monoclinic GeNa2P6Si3 [No. 5] was studied in HSE06, where its formation energy from the elements equals -0.3 eV atom⁻¹.

Within r2SCAN, orthorhombic Co2La6Mg [No. 71] is found to have a formation energy from the elements of 0.0 eV atom⁻¹.

Within r2SCAN, tetragonal Ba2N2Zn [No. 139] is found to have a formation energy from the elements of -0.6 eV atom⁻¹.

Within r2SCAN, hexagonal I3La4Ni [No. 187] is found to have a formation energy from the elements of -1.0 eV atom⁻¹.